a-InGaZnO4 at a low density of 5.53 g/cm³, O atom (neighbours Ga at 1.83 Å (which has 3 O), In at 2.18 Å (5 O), In at 2.19 Å (5 O); 2.8 Å from the defect) at an O vacancy holding one H (charge 0; as H on metal; the missing O was bonded to 1 In and 2 Ga; nearest metals Ga at 1.6 Å, In at 2.1 Å, Ga at 2.4 Å, In at 3.5 Å and Zn at 3.5 Å) by HSE06 on r2SCAN geometries (remark: a learned potential made the glass; this form is never the stable one in HSE06) → net s spin on the atom (in its PAW sphere) 0.010 electrons, net p spin on the atom (in its PAW sphere) 0.142 electrons
amorphous form of Ga2O3, Ga atom (neighbours O at 1.83, 1.85, 1.92 and 1.97 Å; nearest metal Ga at 2.85 Å; 4.82 Å from the defect) at an O vacancy holding one H (charge 0; as H on metal; the missing O was bonded to 3 Ga; nearest metals Ga at 1.9 Å, Ga at 2.0 Å, Ga at 2.4 Å, Ga at 3.4 Å and Ga at 3.6 Å) by HSE06 on r2SCAN geometries (remark: a learned potential made the glass; it may ionize in a larger cell; this form is never the stable one in HSE06) → net s spin on the atom (in its PAW sphere) 0.018 electrons, net p spin on the atom (in its PAW sphere) 0.007 electrons, net d spin on the atom (in its PAW sphere) 0.001 electrons
amorphous multicomponent oxide with In, Ga and Zn cations in a mole ratio of 2:1:1, O atom (neighbours Ga at 1.92 Å (which has 5 O), In at 2.22 Å (6 O), In at 2.32 Å (6 O), In at 2.39 Å (5 O); 2.55 Å from the defect) at interstitial H (charge 0; as H on metal; nearest metals Ga at 1.9 Å, Zn at 2.6 Å, Ga at 2.7 Å, Ga at 2.8 Å and In at 2.9 Å) by LAK on r2SCAN geometries (remark: a learned potential made the glass; this form is never the stable one in HSE06) → net s spin on the atom (in its PAW sphere) 0.001 electrons, net p spin on the atom (in its PAW sphere) 0.033 electrons
amorphous In-Zn mixed oxide with a molar In-to-Zn ratio of 1:5, O atom (neighbours Zn at 1.87 Å (which has 3 O), Zn at 1.93 Å (3 O), Zn at 2.00 Å (4 O); 3.11 Å from the defect) at an O vacancy (charge +1; the missing O was bonded to 4 Zn; nearest metals Zn at 1.9 Å, Zn at 1.9 Å, Zn at 2.0 Å, Zn at 2.1 Å and Zn at 3.5 Å) by DFT-r2SCAN (remark: a learned potential made the glass; it may ionize in a larger cell; this form is never the stable one in HSE06) → net s spin on the atom (in its PAW sphere) 0.006 electrons, net p spin on the atom (in its PAW sphere) 0.052 electrons
amorphous multicomponent oxide with In, Ga and Zn cations in a mole ratio of 1:3:2, Zn atom (neighbours O at 1.91, 1.93, 1.93 and 2.04 Å; nearest metal Zn at 2.90 Å; 3.13 Å from the defect) at interstitial H (charge 0; as H on metal; nearest metals Zn at 1.8 Å, Ga at 1.9 Å, Ga at 2.8 Å, Ga at 2.8 Å and Zn at 3.1 Å) by DFT-r2SCAN (remark: a learned potential made the glass; this form is never the stable one in HSE06) → net s spin on the atom (in its PAW sphere) -0.003 electrons, net p spin on the atom (in its PAW sphere) -0.003 electrons, net d spin on the atom (in its PAW sphere) 0.018 electrons
amorphous Ga-Zn mixed oxide with a molar Ga-to-Zn ratio of 5:1, H atom (neighbours Ga at 1.55 Å (which has 3 O), Ga at 2.18 Å (3 O); nearest O at 2.46 and 2.74 Å) at an O vacancy holding one H (charge 0; as H on metal; the missing O was bonded to 3 Ga; nearest metals Ga at 1.7 Å, Ga at 1.8 Å, Ga at 2.0 Å, Ga at 3.2 Å and Ga at 3.5 Å) by HSE06 on r2SCAN geometries (remark: a learned potential made the glass; this form is never the stable one in HSE06) → net s spin on the atom (in its PAW sphere) 0.027 electrons
amorphous multicomponent oxide with In, Ga and Zn cations in a mole ratio of 1:3:6, H atom (neighbours Ga at 1.69 Å (which has 3 O), Zn at 1.73 Å (2 O); nearest O at 2.72 and 2.74 Å) at an O vacancy holding one H (charge 0; as H on metal; the missing O was bonded to 1 Ga and 3 Zn; nearest metals Zn at 1.8 Å, Ga at 1.9 Å, Zn at 2.2 Å, Zn at 2.7 Å and Zn at 3.5 Å) by HSE06 on r2SCAN geometries (remark: a learned potential made the glass; it may ionize in a larger cell; this form is never the stable one in HSE06) → net s spin on the atom (in its PAW sphere) 0.015 electrons
amorphous In-Ga-Zn oxide (In:Ga:Zn = 5:1:3), Ga atom (neighbours O at 1.82, 1.83 and 1.88 Å; nearest metal Ga at 3.04 Å; 1.84 Å from the defect) with the most spin in its sphere at an O vacancy (charge +1; the missing O was bonded to 1 Ga and 2 Zn; nearest metals Ga at 1.8 Å, Zn at 2.0 Å, Zn at 2.2 Å, In at 2.9 Å and Ga at 3.4 Å) by DFT-r2SCAN (remark: a learned potential made the glass; this form is never the stable one in HSE06) → net s spin on the atom (in its PAW sphere) 0.048 electrons, net p spin on the atom (in its PAW sphere) 0.071 electrons, net d spin on the atom (in its PAW sphere) 0.011 electrons